Computed values

Within r2SCAN, Pt3TeO8 (P63mc) is found to have an elastic constant (C11) of 216 GPa, an elastic constant (C12) of 167 GPa, an elastic constant (C13) of 66.2 GPa, an elastic constant (C33) of 53.6 GPa and an elastic constant (C44) of 40.2 GPa.

Within r2SCAN, NaTmGe<sub>2</sub>O<sub>6</sub> (C2/c, #15) is found to have a mean electron effective mass of 0.43 electron masses.

Within HSE06, NiInZrS3 (P21/m) is found to have a sizes of the largest moments within atomic spheres (Ni) of 0.95 μB.

ZrSi2-type LuGe<sub>2</sub> was studied in r2SCAN, where its interband ε2 (3 eV) equals 12 and its interband ε2 (5 eV) equals 11.

SrIn<sub>2</sub>Te<sub>2</sub>Se<sub>2</sub> (Cccm, #66) was studied in r²SCAN+rVV10 shifted to the HSE06 gap, where its refractive index at 589 nm (along a) equals 3.16, its refractive index at 589 nm (along b) equals 3.01 and its refractive index at 589 nm (along c) equals 2.65.

Within r2SCAN, LaAu<sub>2</sub>Al<sub>3</sub> (C2/m, #12) is found to have a states at Fermi level with spin-orbit coupling of 0.33 per eV per atom.

Within HSE06, LiFe<sub>2</sub>Cl<sub>6</sub> (C2, #5) is found to have a calculated band gap of 1.89 eV.

Within HSE06, Sc4GaTe3 (P2/c) is found to have a calculated band gap with spin-orbit coupling of 0.00 eV.

Within r2SCAN, Cu<sub>4</sub>Au<sub>4</sub>Zn<sub>3</sub> (Immm, #71) is found to have a plasma frequency of 7.85 eV, a rms Fermi velocity of 11.2 ×10⁵ m/s, a resistivity times mean free path of 9.13 ×10⁻¹⁶ Ω m², a lowest plasma frequency of 7.35 eV, a highest plasma frequency of 8.24 eV and a resistivity times mean free path along best axis of 8.06 ×10⁻¹⁶ Ω m².

Within r²SCAN+rVV10, Eu<sub>2</sub>AtBr<sub>3</sub> (P6<sub>3</sub>mc, #186) is found to have a calculated band gap of 1.07 eV.

Within r²SCAN+rVV10, CuTeSe<sub>4</sub> (P2/c, #13) is found to have a volume of 25.3 Å³ per atom.

Within r2SCAN, Ca<sub>2</sub>Cu<sub>4</sub>Zn<sub>3</sub>Ga (P-4m2, #115) is found to have a plasma frequency of 5.69 eV, a rms Fermi velocity of 7.29 ×10⁵ m/s, a resistivity times mean free path of 11.8 ×10⁻¹⁶ Ω m², a lowest plasma frequency of 4.65 eV, a highest plasma frequency of 6.14 eV and a resistivity times mean free path along best axis of 9.96 ×10⁻¹⁶ Ω m².

Sr<sub>2</sub>ZnIn<sub>7</sub> (P-4m2, #115) was studied in r2SCAN, where its volume equals 27.7 Å³ per atom.

RbK2Cu2Cl7 (#139) was studied in r²SCAN+U+rVV10, where its largest spin moment within a sphere equals 0.48 μB.

MgIrPdGa (F-43m, #216) was studied in r2SCAN, where its unscreened plasma energy of free electrons equals 5.93 eV, its lowest plasmon equals 18.30 eV, its plasmonic quality −ε1/ε2 at 633 nm equals 0.46, its sunlight absorbed by an opaque piece equals 37 %, its daylight through a 10 nm film equals 33 % and its mean interband ε2 from 800 to 2500 nm equals 30.

Sc<sub>4</sub>RuIn (C2/c, #15) was studied in r2SCAN, where its magnetisation equals 0.075 T and its spin polarisation at Fermi level equals 11 %.